| formula | symmetry | system | functional | remark | result | observed |
|---|---|---|---|---|---|---|
| TiCu2Zn | F-43m | - | SevenNet-0 (machine-learned potential) | - | atomic volume 13.6 Å³ per atom | - |
| Au5Pt | C2/m | at 8 GPa | r²SCAN | - | lowest ω_opt(Γ) (< 0 if imaginary) 64.93 cm⁻¹ | - |
| Y3O4I | P4/mmm | - | HSE | doubtful: it includes the strain energy of another functional's geometry | ΔH_f -3.32 eV/atom | - |
| GaInSb2 | Cm | - | HSE | - | m_e* 0.02 mₑ | Ga0.5In0.5Sb (alloy, F-43m): electron mass 0.029 m_e (polycrystal, 3.1e+17 carriers per cm³, 300 K, n-type) |
| Ga7P3As3Sb | R3m | +2.4% uniaxial strain along [0001] | GFN1-xTB (tight binding) | - | E_strain 4.371 meV atom⁻¹; axial stress under uniaxial loading (tensile positive) 2.427 GPa | - |
| Ge2STe | R3m | at 4 GPa | r2SCAN+rVV10 | - | lattice parameter a 3.923 angstrom; cell length c 19.61 angstrom; crystallographic density D_x 5.811 g/cc; average nearest-neighbor distance 2.656 angstrom; shortest Te–neighbor distance in the first coordination shell 2.759 angstrom; longest Te–X distance (X = first-shell neighbor) 2.759 angstrom | - |
| AlMo4 | I4/m | - | GGA-PBEsol | - | ΔH_f -0.11 eV/atom | - |
| Ag2RhTi | I4/mmm | at 4.5 GPa | PET-OMat-S (machine-learned potential) | without LO-TO splitting | maximum zone-center phonon frequency (no LO-TO splitting) 233 cm⁻¹ | - |